Crystal & Symmetry & Case & Functional & Result \\
\hline
titanium niobium carbide TiNb$_{8}$C$_{8}$ & P$\bar{3}$1m & - & r2SCAN meta-GGA & solar absorption efficiency of a flat surface 39 %; plasmonic FOM (−Re ε/Im ε) at 633 nm 0.32; reflectivity at 633 nm 62 %; light transmittance τ$_{v}$ of a layer of thickness 10 nm under daylight illumination 27 %; ΔR between polarizations at 633 nm 1 points; ω$_{p}$,mid/ω$_{p}$,max (principal values) 0.79 \\
lanthanum silver antimonide LaAgSb$_{2}$ & P4/nmm & - & r2SCAN meta-GGA & net magnetic moment μ 0.00 μB/atom \\
mercury zirconium chloride Hg$_{4}$ZrCl$_{5}$ & Cmmm & - & r²SCAN+rVV10 & calculated density 6.05 g cm⁻³; ΔE vs. competing phases 68 meV/atom; cohesive energy per atom 2.71 eV atom⁻¹; DOS at the Fermi level 0.09 per eV per atom \\
Pt2Be & I4/mmm & - & DFT (PBEsol) & volume 12.5 Å³ per atom \\
thortveitite-type Zn$_{2}$P$_{2}$O$_{7}$ & - & - & HSE06, of the electrons alone, at long wavelengths & birefringence magnitude 0.026; index of refraction (n) 1.709 \\
CsLiCl2 & C2/c & - & DFT (PBEsol) & volume 29.0 Å³ per atom \\
Rb2PdI6 & I4/mmm & - & HSE06 hybrid DFT & theoretical E$_{gap}$ 0.82 eV \\
Tl2I3Br & I4mm & gap: HSE06, wavelength: 1550, thickness: 500 & r²SCAN+rVV10 with independent particles and HSE06's gap & high-frequency dielectric constant ε$_{∞}$ in the independent-particle approximation 6.44 \\
lanthanum rhodium boride La$_{2}$Rh$_{5}$B$_{4}$ & Fmmm & - & time-dependent LDA & position of the main maximum of −Im(1/ε) in TD-DFT 28.7 eV \\
HBO$_{2}$ & P2$_{1}$2$_{1}$2$_{1}$ & gap: G0W0 & the Bethe-Salpeter equation (on r²SCAN's bands, from G0W0's gap) & theoretical excitation energy of the lowest bright exciton (using the G0W0 quasiparticle gap) 10.07 eV \\
ScRu2Al & Fm-3m & - & PBEsol, quasi-harmonic to first order & orientationally averaged linear TEC α at T = 300 K (GGA-PBEsol) 9.3 ×10⁻⁶ K⁻¹; average α$_{L}$ (PBEsol, 300–1000 K) 10.1 ×10⁻⁶ K⁻¹; GGA-PBEsol mean Grüneisen coefficient at 300 K 1.85; (∂P/∂T)_V at 300 K from PBEsol 4.99 MPa/K \\
Cd$_{3}$Ti$_{4}$S$_{8}$Cl$_{6}$ & P$\bar{3}$ & - & HSE06 hybrid DFT & theoretical E$_{gap}$ 0.75 eV \\